DFT results

Calculations on Na substituting for Ca (4-fold site) in Ca5Ga3 (Fmmm) (1 in 20) with PBEsol yield a ΔE_sub of 0.68 eV.